{"formula": "AgCu3Ta4O12", "sg": "Im-3, #204", "xc": "r²SCAN", "Ta–O nearest-neighbor distance [Å]": 2.00, "Cu–O nearest-neighbor distance [Å]": 2.10, "Ag–O nearest-neighbor distance [Å]": 2.71}
{"formula": "La2Mn2Ge2N", "sg": "C2/m, #12", "xc": "r²SCAN", "Mn–N nearest-neighbor distance [Å]": 1.93, "Mn–Ge nearest-neighbor distance [Å]": 2.55, "La–N nearest-neighbor distance [Å]": 2.71}
{"formula": "Nb4GaC2Sb", "sg": "P-6m2, #187", "xc": "r²SCAN", "Nb–C nearest-neighbor distance [Å]": 2.21, "Nb–Ga nearest-neighbor distance [Å]": 2.82, "Nb–Sb nearest-neighbor distance [Å]": 2.89}
{"formula": "K3TlIn2Br6", "sg": "C2/m, #12", "xc": "r2SCAN+rVV10", "K–Br nearest-neighbor distance [Å]": 3.25, "In–Br nearest-neighbor distance [Å]": 3.31, "Tl–Br nearest-neighbor distance [Å]": 3.32}